DFT results

Formula & Space group & System & Method & Remark & Result \\
\hline
neptunium tribromide & P6$_{3}$/m & +1.6% biaxial strain in the (0001) plane & PBEsol+U+SOC & - & largest local magnetic moment (spin contribution) 3.688 Bohr magnetons; maximum absolute site-resolved orbital moment m$_{orb}$ 2.682 Bohr magnetons \\
NbVI$_{6}$ (niobium vanadium iodide) & P-31m & - & mBEEF & - & largest local magnetic moment (spin contribution) 2.525 Bohr magnetons \\
NiCN2 & Cmcm & - & DFT-LDA & - & largest local magnetic moment (spin contribution) 0.669 Bohr magnetons \\
copper(II) hexafluorosilicate & P-1 & on the lattice of CuGeF6 & HSE & - & largest local magnetic moment (spin contribution) 0.880 Bohr magnetons \\
Rb2UBr6 & Fm-3m & - & PBEsol+SOC & - & largest local magnetic moment (spin contribution) 1.658 Bohr magnetons; maximum absolute site-resolved orbital moment m$_{orb}$ 3.252 Bohr magnetons \\
Ba$_{2}$MnS$_{4}$ (barium manganese sulfide) & Fmmm & - & HSE & not the ground state & largest local magnetic moment (spin contribution) 3.576 Bohr magnetons \\
Mn$_{2}$HfTeO$_{8}$ & Cmmm & spins alternating (001) planes & optB86b-vdW+U & - & largest local magnetic moment (spin contribution) 3.821 Bohr magnetons \\
CrRuP (chromium ruthenium phosphide) & Pnma & +1.6% biaxial strain in the (001) plane & r²SCAN & - & largest local magnetic moment (spin contribution) 3.340 Bohr magnetons; strain energy per atom 6.673 meV/atom; half-trace of the in-plane stress tensor (compression negative) 5.009 GPa \\